Computed values

OFR2 gives CaIn₂Si₂ (P3̄m1, trigonal) an average volume per atom of 23.9 Å^3/atom.

MACE-MPA-0 (machine-learned potential) gives BaLaTi₂O₅ (P4/mmm, tetragonal) an average volume per atom of 13.8 Å^3/atom.

PET-OMat-S (machine-learned potential) predicts that RbTcF6 (Fm-3m) (+3% biaxial strain in the (110) plane) has a lowest zone-center optical phonon frequency (negative if imaginary) of 34.09 cm^-1.

r²SCAN predicts that scheelite-type BaWO4 (I41/a) (-3% biaxial strain in the (001) plane, other dimensions held) has a calculated band gap of 5.27 eV.